Computed values

LaYBC2 [I4mm], neutral La vacancy, 25-atom cell, from the pure elements / optB88-vdW (remark: doubtful: it includes the strain energy of another functional's geometry) / formation energy 3.1 eV
Ge2 Ni7 Pd1 Si6 [Pm], neutral germanium-on-nickel antisite (next to 2 Ni, 2 Pd and 6 Si), 32-atom cell, from the pure elements / r2SCAN meta-GGA / formation energy 3.2 eV
Ag1 Ba2 C1 Ir1 [P4/mmm], neutral iridium-on-silver antisite, 30-atom cell, from the pure elements / r2SCAN meta-GGA / formation energy 1.1 eV
Pb8 S4 Se3 Te1 [P1̄], neutral tellurium-on-sulfur antisite (site 1 of 2), 32-atom cell, from the pure elements / SCAN+rVV10 (remark: doubtful: it includes the strain energy of another functional's geometry) / formation energy 0.6 eV
Al3 Ga1 N4 [P4̄m2], neutral missing aluminum atom (site 2 of 2), 32-atom cell, from the pure elements / r2SCAN+rVV10 / formation energy 9.1 eV
Pb6 S1 Se3 Te2 [P4mm], neutral selenium-on-tellurium antisite (site 1 of 2), 24-atom cell, from the pure elements / HSE06 hybrid DFT / formation energy -0.3 eV
Ca1 Mo6 Te6 [P6̄], neutral missing tellurium atom (site 1 of 2), 26-atom cell, from the pure elements / DFT-LDA (remark: doubtful: it includes the strain energy of another functional's geometry) / formation energy 2.7 eV
Mo3 Nb1 S2 Se6 [Cm], neutral selenium-on-molybdenum antisite (site 1 of 3), 24-atom cell, from the pure elements / DFT-LDA (remark: doubtful: it includes the strain energy of another functional's geometry) / formation energy 5.1 eV
Al4 La1 Pd2 Rh1 [R3̄m], neutral palladium-on-rhodium antisite, 32-atom cell, from the pure elements / r2SCAN+SOC / formation energy 0.5 eV
CaF2-type NiSi₂, neutral missing nickel atom, 24-atom cell, Si-rich / DFT (PBEsol) / formation energy 1.1 eV
Pt2 Ru1 Ta1 [P4/mmm], neutral interstitial oxygen, 32-atom cell, from the pure elements / DFT (PBEsol) / formation energy 0.7 eV
Ga1 In1 S3 [P6₁], neutral missing sulfur atom (site 2 of 3), 30-atom cell, from the pure elements / vdW-DF3-opt2 (remark: doubtful: it includes the strain energy of another functional's geometry) / formation energy 2.2 eV
La3 Sc1 Se8 Y3 [R3̄m], neutral missing selenium atom (5-fold site), 30-atom cell, from the pure elements / r2SCAN+SOC (remark: doubtful: it includes the strain energy of another functional's geometry) / formation energy 4.8 eV
Ba2 Bi2 S5 [C2/m], neutral interstitial hydrogen, 36-atom cell, from the pure elements / r2SCAN meta-GGA / formation energy 1.3 eV
Cd3 Mg2 Se3 Te2 [Cm], neutral missing tellurium atom (next to 1 Cd and 3 Mg), 30-atom cell, from the pure elements / PET-OMat-S+D3(BJ) (machine-learned potential) / formation energy 2.7 eV
Ag1 Al1 Cu2 [P4mm], neutral missing copper atom (9-fold site), 32-atom cell, from the pure elements / r2SCAN meta-GGA / formation energy 0.7 eV